| Crystal | Symmetry | Case | Method | Volume [Å³/atom] |
|---|---|---|---|---|
| Au2 Ga2 Sr1 Y1 | P-3m1 | - | r2SCAN | 22.9 |
| As1 Be4 Na4 P3 | I4mm | - | PBEsol | 15.9 |
| Li2 Nb2 S1 Se3 | P3m1 | +3% uniaxial strain along [11-20] | PBEsol | 17.3 |
| Ga5N2P2Sb | R3m | - | N12 | 17.7 |